First-principles data

DD-r²SCAN gives Na on Ca's site next to Y on Ca's site in CaF2 (Fm-3m) (in its lowest form at each charge) (remark: not checked against measurements) a lowest principal value of the elastic dipole (positive if it expands the crystal) (charge 0) of 0.1 eV, a middle principal value of the elastic dipole (positive if it expands the crystal) (charge 0) of 0.1 eV and a highest principal value of the elastic dipole (positive if it expands the crystal) (charge 0) of 0.5 eV.